Q: What does r2SCAN+rVV10 with HSE06 band edges give for Pm-3m SrHg(110) on P-4m2 HgCdTe2(100) [zincblende (110)] (remark: this method failed a lab check: a barrier's change between two metals on one substrate)?
A: The electron barrier is -0.08 eV and the hole barrier is 0.51 eV.

Q: What does r2SCAN+rVV10 with HSE06 band edges give for a zinc-blende ZnTe(110)/tetragonal CuAlSe2(101) heterostructure?
A: The valence offset (film less substrate) is 0.33 eV and the conduction offset (film less substrate) is 0.05 eV.